{"formula": "Ir(CH₃)F₅ adsorbed on the Al/Ir-terminated IrAl(110) surface", "xc": "rev-vdW-DF2", "minimum adsorbate–surface F–Al distance [angstrom]": 1.74, "minimum adsorbate–surface F–Ir distance [angstrom]": 2.27, "Ir–C bond length in the adsorbate [angstrom]": 2.03, "maximum Ir-F bond length within the adsorbate [angstrom]": 2.34}